Within r2SCAN-L, ordered Cs₁.₅K₀.₅Se [P-4m2] is found to have a calculated minimum direct energy gap of 1.978 eV.
Within RPA@r2SCAN, AsF₆Li [Fm-3m] is found to have a formation energy from the elements of -2.55 eV per atom.